According to rev-vdW-DF2//r²SCAN+rVV10, pentakis(dimethylamido)tantalum adsorbed on a full inhibitor layer of aniline (bound by aniline → C6H6N* + ½ H2; 2.7 per nm²) on bare W(110) (1.48 nm² cell) (remark: not checked against measurements) has a ΔE_ads for the molecularly adsorbed state (negative = stable) of -0.89 eV.
According to r²SCAN+rVV10, an inhibitor layer of aniline (bound by aniline + OH* → C6H6N* + H2O) on GaN(0001), with OH on three in four of the top Ga atoms and H2O on the rest (1.05 nm² cell) (remark: this method missed its lab check on layers' densities and losses; sensitive to the site; some protons have moved; the slab has a lower form; this layer may not form) has a ΔE per molecule added, θ = 0 → 1 nm⁻² of 0.07 eV.
According to transition-state theory on HSE06-D3(BJ)//r²SCAN+rVV10, the reaction [C5H7O2]* + Ru(C6H6)(chd) → [C5H7O2]Ru(C6H6)* + chd (Ru(C6H6)(chd) = (benzene)(1,3-cyclohexadiene)ruthenium) at a full inhibitor layer of acetylacetone (enol) (bound by Hacac + NH2* → C5H7O2* + NH3; 3.4 per nm²) on a-Si3N4 slab terminated by NH2 (4.3 nm⁻²) and NH (4.3 nm⁻²) (1.16 nm² cell, gas at 10 Pa) (remark: not checked against measurements; from a constrained structure, not a true saddle; its edge-sharing tetrahedra may be unusually reactive; one patch of a glass that a learned potential made; the products lie above the transition state; the slab has a lower form; with estimated vibrations) has a log10 γ (γ = reaction probability per collision) at 250 °C of -28.5.
According to transition-state theory on optB88-vdW//r²SCAN+rVV10, the reaction Ir(acac)3 → Ir(acac)2* + acac* (Ir(acac)3 = tris(acetylacetonato)iridium) on Ru (0001), bare (1.57 nm² cell, gas at 10 Pa) (remark: r2SCAN+rVV10 missed its lab check on sticking probabilities; crowded by its periodic images; the adsorbed molecule has a nearly broken bond; with estimated vibrations) has a log10 of the surface reaction rate constant relative to the adsorbed state, k in s⁻¹, T = 250 °C of 1.5.
At the transition-state theory on rev-vdW-DF2//r²SCAN+rVV10 level, the reaction InCp → In* + C5H5* (InCp = (cyclopentadienyl)indium) on a-HfO2 with an OH site density of 6.7 sites/nm² (1.19 nm² cell, gas at 10 Pa) (remark: this method missed its lab check on sticking probabilities; one patch of a glass that a learned potential made; the product can fall back, so it assumes a further step that takes 1 s; with estimated vibrations) shows a log10 of net reaction events per site per second at 150 °C, disregarding competing reactions of -10.9, a log10 of net reaction events per site per second at 250 °C, disregarding competing reactions of -11.3, a log10 of net reaction events per site per second at 350 °C, disregarding competing reactions of -11.6 and a log10 of net reaction events per site per second at 450 °C, disregarding competing reactions of -11.8.
At the rev-vdW-DF2//r²SCAN+rVV10 level, the reaction O-H* + HfCp2Cl2 → O-Hf(C5H5)2Cl* + HCl (HfCp2Cl2 = dichlorobis(cyclopentadienyl)hafnium) on non-crystalline RuO2 skin on Ru(0001) carrying 3.8 OH groups per nm² (native oxide of ruthenium, modelled) (1.57 nm² cell) (remark: not checked against measurements; its electronic state is in doubt; one patch of a glass that a learned potential made) shows a reaction energy before product desorption, relative to the separated reactants of -0.80 eV, a ΔEr for non-interacting reactants going to non-interacting products of -0.29 eV and a product desorption energy of 0.51 eV.
At the ωB97M-V//r²SCAN+rVV10 level, TiCl4 adsorbed on a full inhibitor layer of acetylacetone (enol) (bound by Hacac + OH* → C5H7O2* + H2O; 2.0 per nm²) on a-TiO2 with an OH site density of 4.1 sites/nm² (1.46 nm² cell) (remark: not checked against measurements; one patch of a glass that a learned potential made) shows a ΔE_ads for the molecularly adsorbed state (negative = stable) of -1.25 eV.
At the transition-state theory on optB88-vdW//r²SCAN+rVV10 level, the reaction MoF6 → MoF6* (between the inhibitors) at a full inhibitor layer of trimethoxy(propyl)silane (bound by Si(nPr)(OMe)3 → SiC5H13O2* + CH2O* + ½ H2; 2.0 per nm²) on Mo (110), bare (1.54 nm² cell, gas at 10 Pa) (remark: not checked against measurements; from a constrained structure, not a true saddle; the adsorbed precursor is ionized, so this holds only at about one per cell; the top may be a constrained point on the way into the layer; with estimated vibrations) shows a kB T² d ln k/dT for the reaction from the adsorbed state at 400 °C of 0.36 eV and a log10 of the surface reaction rate constant relative to the adsorbed state, k in s⁻¹, T = 400 °C of 9.5.
According to transition-state theory on r²SCAN+rVV10, the reaction [C2H5S2]* + MoCl5 → Cl* + [C2H5S2]MoCl4 at a full inhibitor layer of 1,2-ethanedithiol (bound by ethanedithiol + OH* → C2H5S2* + H2O; 2.7 per nm²) on a-Al2O3 with an OH site density of 7.2 sites/nm² (1.11 nm² cell, gas at 10 Pa) (remark: not checked against measurements; one patch of a glass that a learned potential made; the separated products may be too high; the slab has a lower form; with estimated vibrations) has a kB T² d ln k_des/dT for the gaseous product at 400 °C of 1.04 eV, a log10 A (s⁻¹) for desorption of the gaseous product at 400 °C of 19.9 and a log10 k in s⁻¹ for the product desorption step at 400 °C of 12.1.
At the transition-state theory on ωB97M-V//r²SCAN+rVV10 level, the reaction RuCpEt(CO)2 → Ru(C5H5)Et(CO)* + CO (RuCpEt(CO)2 = dicarbonyl(cyclopentadienyl)(ethyl)ruthenium) at a full inhibitor layer of bis(dimethylamino)dimethylsilane (bound by SiMe2(NMe2)2 + H* → SiC4H12N* + C2H7N; 2.1 per nm²) on a-SiO2 with an OH site density of 4.1 sites/nm² (1.45 nm² cell, gas at 10 Pa) (remark: not checked against measurements; from a constrained structure, not a true saddle; one patch of a glass that a learned potential made; the slab has a lower form; with estimated vibrations) shows a log10 of the surface reaction rate constant relative to the adsorbed state, k in s⁻¹, T = 250 °C of -9.7.
According to transition-state theory on r²SCAN+rVV10, the reaction Ta(NMe2)5 → C10H29N5Ta* + H* (by C-H scission; Ta(NMe2)5 = pentakis(dimethylamido)tantalum) at a full inhibitor layer of aniline (bound by aniline → C6H6N* + ½ H2; 5.4 per nm²), less one molecule per cell, on Cu (111), bare (1.48 nm² cell, gas at 10 Pa) (remark: not checked against measurements; from a constrained structure, not a true saddle; with estimated vibrations) has a log₁₀ of the Arrhenius prefactor for the surface reaction starting from the adsorbed state, in s⁻¹, at 250 °C of 14.1 and a log10 of the surface reaction rate constant relative to the adsorbed state, k in s⁻¹, T = 250 °C of -19.5.
According to transition-state theory on rev-vdW-DF2//r²SCAN+rVV10, the reaction Ru(tmm)(CO)3 → C7H5O3Ru* + H* (by C-H scission, and then H2O leaves to the gas; Ru(tmm)(CO)3 = tricarbonyl(trimethylenemethane)ruthenium) at a full inhibitor layer of butylphosphonic acid (bound by BuPO3H2 → PC4H10O3* + H*; 2.8 per nm²) on wurtzite CoO(0001) with 5.7 bridging OH per nm² (a model of cobalt's native oxide) (1.40 nm² cell, gas at 10 Pa) (remark: not checked against measurements; from a constrained structure, not a true saddle; the highest top is that of the by-product's leaving; this method nearly closes the oxide's gap; with estimated vibrations) has a log10 of the surface reaction rate constant relative to the adsorbed state, k in s⁻¹, T = 250 °C of -14.6.
According to transition-state theory on rev-vdW-DF2//r²SCAN+rVV10, the reaction Ru(C6H6)* + H2 → RuH(C6H6·H)* on hydroxylated monoclinic ZrO2(-111), with 4.5 bridging OH per nm², carrying the product of Ru(C6H6)(chd) → Ru(C6H6)* + chd (1.33 nm² cell, gas at 10 Pa) (remark: not checked against measurements; a lower path may exist; the path runs on past a lower product; the product can fall back, so it assumes a further step that takes 1 s; with estimated vibrations) has a log10 of net reaction events per site per second at 150 °C, disregarding competing reactions of -12.1, a log10 of net reaction events per site per second at 250 °C, disregarding competing reactions of -11.9, a log10 of net reaction events per site per second at 350 °C, disregarding competing reactions of -11.8 and a log10 of net reaction events per site per second at 450 °C, disregarding competing reactions of -11.8.
According to rev-vdW-DF2//r²SCAN+rVV10, the reaction MoCl5 → MoCl4* + Cl* on bare β-Mo2N(001) (1.44 nm² cell) (remark: not checked against measurements; its electronic state is in doubt; r2SCAN+rVV10's magnetism here may be an artefact; the slab has a lower form) has a reaction energy from the separated reactants to the adsorbed products, with the surface annealed of -6.90 eV.
At the r²SCAN+rVV10 level, H2 adsorbed on Cu2O(100) with 5.6 bridging OH per nm² (a model of copper's native oxide), carrying the product of Mo(C6H6)2 → C12H11Mo* + H* (by C-H scission) (1.43 nm² cell) (remark: the precursor's own reaction is doubtful) shows a d_min(H_molecule–O_surface) of 2.46 Å and a Bader net charge of the adsorbate of -0.01 e.
At the transition-state theory on rev-vdW-DF2//r²SCAN+rVV10 level, tetrakis(dimethylamido)hafnium adsorbed on a full inhibitor layer of butanethiol (bound by BuSH → C4H9S* + H*; 3.6 per nm²) on unpassivated (111)-oriented CoSi2 with a terminal Si-Co-Si trilayer (1.10 nm² cell, gas at 10 Pa) (remark: not checked against measurements; with estimated vibrations) shows a common logarithm of the fraction of sites occupied by the intact molecule at equilibrium at 250 °C, disregarding reactions of -9.0.
At the transition-state theory on rev-vdW-DF2//r²SCAN+rVV10 level, the reaction [C4H9S]* + Hf(NMe2)4 → NMe2* + [C4H9S]Hf(NMe2)3 (Hf(NMe2)4 = tetrakis(dimethylamido)hafnium) at a full inhibitor layer of butanethiol (bound by BuSH → C4H9S* + ½ H2; 6.5 per nm²), less one molecule per cell, on bare NiAl(110) surface (0.92 nm² cell, gas at 10 Pa) (remark: not checked against measurements; a lower path may exist; a surface atom is drawn up, over an unknown barrier; an inhibitor lifts off the surface, over an unknown barrier; from a constrained structure, not a true saddle; the final products' energy is unknown; the reference layer relaxed to a lower form; with estimated vibrations) shows a log10 of net reaction events per site per second at 150 °C, disregarding competing reactions of -34.5, a log10 of net reaction events per site per second at 250 °C, disregarding competing reactions of -29.2 and a log10 of net reaction events per site per second at 350 °C, disregarding competing reactions of -25.6.
According to optB88-vdW//r²SCAN+rVV10, the reaction [C2H3O2]* + Mo(CO)6 → [C2H3O2]Mo(CO)5* + CO at a full inhibitor layer of acetic acid (bound by AcOH → C2H3O2* + ½ H2; 5.6 per nm²) on bare TiN(100) (1.78 nm² cell) (remark: not checked against measurements; other bonds change too) has an apparent activation energy relative to the separated reactants of 1.72 eV, an energy barrier with respect to the adsorbed state of 2.34 eV, a reaction energy before product desorption, relative to the separated reactants of 1.03 eV and a ΔEr for non-interacting reactants going to non-interacting products of 1.06 eV.
At the transition-state theory on rev-vdW-DF2//r²SCAN+rVV10 level, the reaction HfCl4 → HfCl3* + Cl* at a full inhibitor layer of (dimethylamino)trimethylsilane (bound by SiMe3(NMe2) → SiC5H14N* + ½ H2; 2.0 per nm²), less one molecule per cell, on bare W2N(001) isostructural with tetragonal β-Mo2N (1.46 nm² cell, gas at 10 Pa) (remark: not checked against measurements; its electronic state is in doubt; the slab has a lower form; with estimated vibrations) shows a kB T² d ln k/dT for the reaction from the adsorbed state at 250 °C of 0.40 eV, a log10 of the surface reaction rate constant relative to the adsorbed state, k in s⁻¹, T = 250 °C of 9.3, a log10 of the back-reaction rate constant in s⁻¹ at 250 °C of 11.6 and a log10 of the forward turnover frequency in s⁻¹ at 250 °C, neglecting the reverse reaction of 4.1.
According to rev-vdW-DF2//r²SCAN+rVV10, the reaction Hf(NMe2)4 → C8H23HfN4* + H* (by C-H scission; Hf(NMe2)4 = tetrakis(dimethylamido)hafnium) at a full inhibitor layer of (dimethylamino)trimethylsilane (bound by SiMe3(NMe2) → SiC5H14N* + ½ H2; 1.9 per nm²), less one molecule per cell, on Ir (111), bare (1.59 nm² cell) (remark: not checked against measurements) has an apparent activation energy relative to the separated reactants of -1.52 eV, an energy barrier with respect to the adsorbed state of 0.82 eV, a ΔETS = ETS(with inhibitor) − ETS(without inhibitor), best site on each surface of 1.06 eV and a reaction energy before product desorption, relative to the separated reactants of -2.13 eV.
According to transition-state theory on optB88-vdW//r²SCAN+rVV10, the reaction MoOCl4 → MoOCl3* + Cl* (opening one of the surface's Si-Ge bonds) on Si0.5Ge0.5(100) with Si-OH and Ge-H on every dimer, zigzagging between the two sides of the row (1.22 nm² cell, gas at 10 Pa) (remark: r2SCAN+rVV10 missed its lab check on sticking probabilities; a lower path may exist; an electron probably moves on adsorption; one random arrangement of the alloy; the product can fall back, so it assumes a further step that takes 1 s; the saddle covers only part of the step; the saddle may be that of another motion; with estimated vibrations) has a log10 of net reaction events per site per second at 150 °C, disregarding competing reactions of -4.5, a log10 of net reaction events per site per second at 250 °C, disregarding competing reactions of -2.6, a log10 of net reaction events per site per second at 350 °C, disregarding competing reactions of -2.4 and a log10 of net reaction events per site per second at 450 °C, disregarding competing reactions of -2.9.
According to transition-state theory on optB88-vdW//r²SCAN+rVV10, (2,4-dimethylpentadienyl)(ethylcyclopentadienyl)ruthenium adsorbed on bare c-TaN(100) (distorted) (1.54 nm² cell) (remark: not checked against measurements; crowded by its periodic images; its electronic state is in doubt; the adsorbed molecule has a nearly broken bond; the ideal slab's distortion is peculiar to this cell) has a kB T² d ln k_des/dT for molecular desorption at 250 °C of 3.22 eV, a log10 k_des (k_des in s⁻¹) for desorption of the intact molecule at 150 °C of -18.2, a log10 k_des (k_des in s⁻¹) for desorption of the intact molecule at 250 °C of -10.9, a log10 k_des (k_des in s⁻¹) for desorption of the intact molecule at 350 °C of -5.9 and a log10 k_des (k_des in s⁻¹) for desorption of the intact molecule at 450 °C of -2.4.